compound, symmetry, system, method, result
tetragonal zircon BiVO4, I41/amd, -1.6% biaxial strain in the (001) plane, HISS, calculated E_g (direct) 4.040 eV
Li₂LaO₆I, R3̄, at 8 GPa, r²SCAN, lowest ω_opt(Γ) (< 0 if imaginary) 116.7 cm^-1; mean high-frequency relative permittivity 3.490; static refractive index n(0) averaged over directions 1.868; optical birefringence (extraordinary minus ordinary) 0.068